crystal; system; method; remark; result
amorphous Si₃N₄ with surface densities of 4.3 NH₂ and 4.3 NH per nm²; "reaction Ru(tmm)(CO)3 → Ru(tmm)(CO)2* + CO (Ru(tmm)(CO)3 = tricarbonyl(trimethylenemethane)ruthenium) at a full inhibitor layer of 2,2,6,6-tetramethyl-3,5-heptanedione (enol) (bound by Hthd + NH2* → C11H19O2* + NH3; 1.7 per nm²), less one molecule per cell,, 1.16 nm² slab cell, gas phase at 10 Pa"; transition-state theory on ωB97M-V//r2SCAN+rVV10; "not checked against measurements; its edge-sharing tetrahedra may be unusually reactive; one patch of a glass that a learned potential made; the reference layer relaxed to a lower form; the slab has a lower form; with estimated vibrations"; "Arrhenius activation energy E_a with the adsorbed state as initial state, T = 250 °C 1.69 eV; log10 of the forward rate constant from the adsorbed state (s⁻¹) at 250 °C -2.8; decadic logarithm of the reverse reaction rate constant, k in s⁻¹, at 250 °C 5.8; Arrhenius activation energy for product desorption into the gas phase at 250 °C 0.19 eV; log10 k in s⁻¹ for the product desorption step at 250 °C 12.4; decadic logarithm of the reaction probability per incident molecule at 250 °C -12.9"
a-Al₂O₃ (7.2 OH/nm²); "reaction O-H* + Hf(NMe2)4 → O-Hf(NMe2)3* + HNMe2 (Hf(NMe2)4 = tetrakis(dimethylamido)hafnium) at a full inhibitor layer of acetylacetone (enol) (bound by Hacac + OH* → C5H7O2* + H2O; 3.6 per nm²), 1.11 nm² slab cell, gas phase at 10 Pa"; transition-state theory on ωB97M-V//r2SCAN+rVV10; "not checked against measurements; from a constrained structure, not a true saddle; one patch of a glass that a learned potential made; the slab has a lower form; with estimated vibrations"; "Arrhenius activation energy E_a with the adsorbed state as initial state, T = 250 °C 1.44 eV; log10 of the forward rate constant from the adsorbed state (s⁻¹) at 250 °C -0.7; decadic logarithm of the reaction probability per incident molecule at 250 °C -15.9"
Ru (0001), bare; "reaction Ru(EtCp)2 → C14H17Ru* + H* (by C-H scission; Ru(EtCp)2 = bis(ethylcyclopentadienyl)ruthenium) at a full inhibitor layer of pivalic acid (bound by tBuCOOH → C5H9O2* + ½ H2; 3.8 per nm²), 1.57 nm² slab cell, gas phase at 10 Pa"; transition-state theory on rev-vdW-DF2//r2SCAN+rVV10; "not checked against measurements; an unconfirmed saddle; the inhibitors move aside, over an unknown barrier; with estimated vibrations"; "Arrhenius activation energy E_a with the adsorbed state as initial state, T = 250 °C 0.98 eV; log10 of the forward rate constant from the adsorbed state (s⁻¹) at 250 °C 3.3; decadic logarithm of the reverse reaction rate constant, k in s⁻¹, at 250 °C 9.1; decadic logarithm of the reaction probability per incident molecule at 250 °C -10.4"
amorphous Ta2O5 with 4.7 OH per nm²; "reaction O-[C4H12NSi]* + Ru(EtCp)2 → O-Ru(EtCp)* + [C4H12NSi]EtCp (Ru(EtCp)2 = bis(ethylcyclopentadienyl)ruthenium) at a full inhibitor layer of bis(dimethylamino)dimethylsilane (bound by SiMe2(NMe2)2 + H* → SiC4H12N* + C2H7N; 3.1 per nm²), 1.27 nm² cell, gas at 10 Pa"; transition-state theory on r2SCAN+rVV10; "not checked against measurements; from a constrained structure, not a true saddle; one patch of a glass that a learned potential made; the slab has a lower form; with estimated vibrations"; "Arrhenius activation energy E_a with the adsorbed state as initial state, T = 250 °C 5.78 eV; lg(A/s⁻¹) for the forward reaction of the adsorbed reactant, T = 250 °C 12.0; log10 of the forward rate constant from the adsorbed state (s⁻¹) at 250 °C -43.7; decadic logarithm of the reaction probability per incident molecule at 250 °C -56.9"
OH-passivated 4H-SiC(0001) (one Si–OH bond per topmost Si); reaction OH* + BuSH → SBu* + H2O (BuSH = butanethiol), 0.98 nm² slab cell, gas phase at 10 Pa; transition-state theory on HSE06-D3(BJ)//r2SCAN+rVV10; "r2SCAN+rVV10 missed its lab check on sticking probabilities; a higher saddle may lie on the way; on the hexagonally stacked one of this polytype's two terraces"; "Arrhenius activation energy E_a with the adsorbed state as initial state, T = 250 °C 3.15 eV; log10 of the forward rate constant from the adsorbed state (s⁻¹) at 250 °C -19.8; decadic logarithm of the reverse reaction rate constant, k in s⁻¹, at 250 °C -10.4; decadic logarithm of the reaction probability per incident molecule at 250 °C -32.8"
Cu (111), bare; "reaction Hf(NMe2)4 → C8H23HfN4* + H* (by C-H scission; Hf(NMe2)4 = tetrakis(dimethylamido)hafnium) at a full inhibitor layer of 2,2,6,6-tetramethyl-3,5-heptanedione (enol) (bound by Hthd → C11H19O2* + ½ H2; 1.3 per nm²), less one molecule per cell,, 1.48 nm² slab cell, gas phase at 10 Pa"; transition-state theory on optB88-vdW//r2SCAN+rVV10; "not checked against measurements; with estimated vibrations"; "Arrhenius activation energy E_a with the adsorbed state as initial state, T = 250 °C 0.97 eV; log10 of the forward rate constant from the adsorbed state (s⁻¹) at 250 °C 3.8; decadic logarithm of the reverse reaction rate constant, k in s⁻¹, at 250 °C 9.2; decadic logarithm of the reaction probability per incident molecule at 250 °C -2.5"
methylated amorphous SiO2 (a model of SiOCH), with 2.8 Si-CH3 and 1.4 OH per nm²; "reaction [C4H10O3Si]H* + RuO4 → [C4H10O3Si]ORuO2(OH)* at a full inhibitor layer of butyltrihydroxysilane (bound by Si(nBu)(OH)3 → SiC4H11O3* + H*; 2.8 per nm²), 1.45 nm² cell, gas at 10 Pa"; transition-state theory on rev-vdW-DF2//r2SCAN+rVV10; "not checked against measurements; an unconfirmed saddle; one patch of a glass that a learned potential made; the slab may have a lower form; with estimated vibrations"; "Arrhenius activation energy E_a with the adsorbed state as initial state, T = 250 °C 0.85 eV; log10 of the forward rate constant from the adsorbed state (s⁻¹) at 250 °C 4.2; decadic logarithm of the reverse reaction rate constant, k in s⁻¹, at 250 °C 2.5; lg(r_f / s⁻¹) per site, reverse reaction excluded, T = 250 °C -4.0"
aminated monoclinic HfO2(001), with 3.8 bridging NH2 and 3.8 bridging OH per nm²; reaction NH2* + BuSH → SBu* + NH3 (BuSH = butanethiol), 1.06 nm² cell, gas at 10 Pa; transition-state theory on optB88-vdW//r2SCAN+rVV10; "r2SCAN+rVV10 missed its lab check on sticking probabilities; the slab has a lower form"; "Arrhenius activation energy E_a with the adsorbed state as initial state, T = 250 °C 0.45 eV; log10 of the forward rate constant from the adsorbed state (s⁻¹) at 250 °C 8.2; decadic logarithm of the reverse reaction rate constant, k in s⁻¹, at 250 °C 11.1; decadic logarithm of the reaction probability per incident molecule at 250 °C -2.3"
W (110), bare; "reaction Mo(NMe2)4 → C8H23MoN4* + H* (by C-H scission; Mo(NMe2)4 = tetrakis(dimethylamido)molybdenum) at a full inhibitor layer of acetic acid (bound by AcOH → C2H3O2* + ½ H2; 7.4 per nm²), less one molecule per cell,, 1.48 nm² slab cell, gas phase at 10 Pa"; transition-state theory on optB88-vdW//r2SCAN+rVV10; "not checked against measurements; an unconfirmed saddle; the inhibitors move aside, over an unknown barrier; with estimated vibrations"; "Arrhenius activation energy E_a with the adsorbed state as initial state, T = 250 °C 2.13 eV; log10 of the forward rate constant from the adsorbed state (s⁻¹) at 250 °C -11.9; decadic logarithm of the reaction probability per incident molecule at 250 °C -25.8"
Mo (110), bare; "reaction MoCl5 → MoCl4* + Cl* at a full inhibitor layer of hexafluoroacetylacetone (enol) (bound by Hhfac → C5HO2F6* + ½ H2; 2.6 per nm²), 1.54 nm² slab cell, gas phase at 10 Pa"; transition-state theory on r2SCAN+rVV10; "not checked against measurements; from a constrained structure, not a true saddle; the top may be a constrained point on the way into the layer; with estimated vibrations"; "Arrhenius activation energy E_a with the adsorbed state as initial state, T = 400 °C 0.73 eV; lg(A/s⁻¹) for the forward reaction of the adsorbed reactant, T = 400 °C 12.2; log10 of the forward rate constant from the adsorbed state (s⁻¹) at 400 °C 6.7; decadic logarithm of the reverse reaction rate constant, k in s⁻¹, at 400 °C 2.5; lg(r_f / s⁻¹) per site, reverse reaction excluded, T = 400 °C -2.5"
O-terminated TiN(111) with 1 ML O on the sites of the next N layer and H on 1/3 of the O atoms; reaction O-H* + Ta(NMe2)5 → O-Ta(NMe2)4* + HNMe2 (Ta(NMe2)5 = pentakis(dimethylamido)tantalum), 0.93 nm² slab cell, gas phase at 10 Pa; transition-state theory on optB88-vdW//r2SCAN+rVV10; "r2SCAN+rVV10 missed its lab check on sticking probabilities; from a constrained structure, not a true saddle; with estimated vibrations"; "Arrhenius activation energy E_a with the adsorbed state as initial state, T = 250 °C 1.45 eV; log10 of the forward rate constant from the adsorbed state (s⁻¹) at 250 °C -4.7; decadic logarithm of the reaction probability per incident molecule at 250 °C -12.0"
amorphous Si2N2O with 1.7 NH2, 3.4 OH and 3.4 NH per nm²; reaction O-H* + Si3H8 → O-SiH(SiH3)2* + H2, 1.18 nm² cell, gas at 10 Pa; transition-state theory on optB88-vdW//r2SCAN+rVV10; "r2SCAN+rVV10 missed its lab check on sticking probabilities; its edge-sharing tetrahedra may be unusually reactive; one patch of a glass that a learned potential made; the slab has a lower form"; "Arrhenius activation energy E_a with the adsorbed state as initial state, T = 250 °C 1.34 eV; log10 of the forward rate constant from the adsorbed state (s⁻¹) at 250 °C -0.4; decadic logarithm of the reverse reaction rate constant, k in s⁻¹, at 250 °C -6.4; decadic logarithm of the reaction probability per incident molecule at 250 °C -11.9"